## O2VW (R-3m, No. 166)
RPA@r2SCAN results
remark: doubtful: it includes the strain energy of another functional's geometry
heat of formation: -1.54 eV atom⁻¹

## O7Si2SrZr (C2, No. 5), keeping the SrZrGe2O7 lattice
DFT-r2SCAN results
lowest zone-center optical phonon frequency (negative if imaginary): 36.05 cm⁻¹
average ε∞: 3.184
directionally averaged long-wavelength refractive index: 1.784

## Ag3NaSe4Zr (P-43m, No. 215), under biaxial strain of -1% in the (111) plane
DFT-PBEsol results
calculated min. direct gap: 1.500 eV

## Rh6TaV (P4/mmm, No. 123)
DFT-HSE06 results
DOS within ~0.2 eV of EF: 0.344 states/eV per atom

## CdZn3Se2Te2 (R3m)
Stillinger-Weber (force field) results
lowest zone-center optical phonon frequency (negative if imaginary): 44.38 cm⁻¹

## SnSi2 (Imm2)
DFT-r2SCAN results
lowest zone-center optical phonon frequency (negative if imaginary): 75.09 cm⁻¹
average lattice thermal conductivity at 300 K: 50.29 W m-1 K-1
κl,avg (300 K, no isotope scattering): 58.81 W m-1 K-1

## Xe (P6_3/mmc, No. 194), 1.5 GPa
DFT (LDA) results
remark: without LO-TO splitting
highest-frequency Γ mode without LO–TO splitting: 78 cm⁻¹

## Cs2F5Mo (P4/mmm, No. 123), under biaxial strain of -1.5% in the (001) plane
DFT-HSE06 results
remark: not the ground state
net magnetic moment μ: 0.38 μB per atom